When the beryllium-tin pair (Be_C–Sn_C) in cubic diamond (carbon) (charge 0, atom: Be with 6 C at 1.66 to 1.89 Å and 1 Sn at 2.06 Å, part of the defect) is calculated with r²SCAN ΔSCF (remark: such values missed their lab check, which had only other elements; one k-point can split like atoms by about 0.3 eV; functionals differ on Be's initial-state shifts), the initial-state term of ΔE_B(Be 1s) (reference: Be on the C site, defect charge -2) is 7.12 eV and the core-hole screening contribution to the Be 1s binding-energy shift with respect to substitutional Be_C with charge -2 is 0.01 eV. We ran r²SCAN ΔSCF on the fluorine-vacancy pair (F_O–Vac_O) in wurtzite beryllia in P6_3mc (charge +1, atom: Be with 2 O at 1.60 Å and 1 F at 2.09 Å, 1.4 Å from the defect) (remark: such values missed their lab check, which had only other elements; functionals differ on Be's initial-state shifts) and found that its Be 1s initial-state CLS vs. defect-free bulk is 1.26 eV and its core-hole screening component of the beryllium 1s XPS chemical shift vs. the defect-free crystal is -0.71 eV. We ran r²SCAN ΔSCF on the beryllium-carbon pair (Be_Ga–C_O) in β-gallia (charge +1, on the O site with 3 Ga at 1.84 to 1.94 Å and the Ga site with 4 O at 1.84 to 1.87 Å, atom: Be with 2 O at 1.52 to 1.55 Å and 1 C at 1.68 Å, part of the defect) (remark: such values missed their lab check, which had only other elements; functionals differ on Be's initial-state shifts) and found that its initial-state term of ΔE_B(Be 1s) (reference: Be on the Ga site, defect charge -1) is 0.00 eV and its core-hole screening contribution to the Be 1s binding-energy shift with respect to substitutional Be_Ga with charge -1 is -0.12 eV.